Computed values

r2SCAN+rVV10//rev-vdW-DF2 predicts that C2* → 2 C* on the Al-terminated Al₃Ti(110) surface (remark: the same calculation in rev-vdW-DF2 missed its lab check; the saddle has no imaginary mode on a rigid slab) has an activation barrier relative to the adsorbed reactant of 1.41 eV.

transition-state theory on r2SCAN+rVV10 predicts that the reaction IiPr → C9H15N2* + H* (by C-H scission, on the surface's metal atoms; IiPr = 1,3-diisopropylimidazol-2-ylidene) on pristine (100) surface of TiN (1.16 nm² surface unit cell, gas-phase pressure of 10 Pa) (remark: this method missed its lab check on sticking probabilities; assumes that the H is carried off; crowded by its periodic images) has a log10(r_net / s⁻¹) per site at 150 °C, competing reactions neglected of -6.2, a log10(r_net / s⁻¹) per site at 250 °C, competing reactions neglected of -2.7, a log10(r_net / s⁻¹) per site at 350 °C, competing reactions neglected of -0.6 and a log10(r_net / s⁻¹) per site at 450 °C, competing reactions neglected of -0.4.

optB88-vdW//r2SCAN+rVV10 gives the reaction O-H* + WCl5 → O-WCl4* + HCl at a full inhibitor layer of (dimethylamino)trimethylsilane (bound by SiMe3(NMe2) + H* → SiC3H9* + C2H7N; 2.7 per nm²) on amorphous Al₂O₃ with 7.2 OH/nm² (1.11 nm² of surface per supercell) (remark: not checked against measurements; one patch of a glass that a learned potential made; the slab has a lower form) an adsorbed-product state energy with respect to the isolated reactants of -0.08 eV and an energy of the separated products relative to the separated reactants of -0.34 eV.

PBEsol gives the band of the N-H stretch of weakly hydrogen-bonded NH bonded to two Si (one mode per cell) at the reacting site after the step N-H* + SiH3(NiPr2) → N-SiH3* + HNiPr2 on β-Si3N4(0001) with 6.0 NH2 and 6.0 NH per nm² (1.5 nm² cell) (remark: not checked against measurements; the product may have lower forms) an out-of-plane IR intensity per cell of 25 km/mol.

LDA on r2SCAN geometries predicts that 1/3[21̄1̄0](0001) slip in Be (beryllium) (P6₃/mmc) (remark: not checked against measurements) has a γ_usf with in-plane atomic positions held fixed and relaxation along the plane normal of 1663 mJ/m².

PBE0-D3(BJ) predicts that the gas-phase reaction Ta(NtBu)(NMe2)3 + NH3 → Ta(NtBu)(NH2)(NMe2)2 + HNMe2 (remark: not checked against measurements; the barrier from the reactants' complex may be much higher) has a Δ‡H (one step, 298 K, from separated reactants) of 25.0 kJ/mol and a S(TS) − ΣS(separated reactants) at 298 K and 1 bar, one step of -154 J/(mol K).

r2SCAN+rVV10 gives Al/Y co-doped Hf₀.₅Zr₀.₅O₂ (6.25/6.25 cat.%, antipolar o-phase, Pbca) with 3.12% of its O sites vacant for charge balance (zero pressure, one Hf₁₄Zr₁₄Al₂Y₂O₆₂ SQS) a volume per cation of 33.21 Å^3.

HSE06 ΔSCF on r2SCAN geometries gives Al on Zr's site next to interstitial H in monoclinic ZrO2 (P21/c) (charge 0, atom: O with 1 H at 0.97 Å, 1 Al at 2.13 Å and 2 Zr at 2.32 Å, 1.0 Å from the defect) (remark: such values missed their lab check) an O 1s core-level shift relative to the same site in the perfect crystal of 1.97 eV and an O 1s core-level binding energy shift relative to the average over O sites in the perfect crystal of 1.72 eV.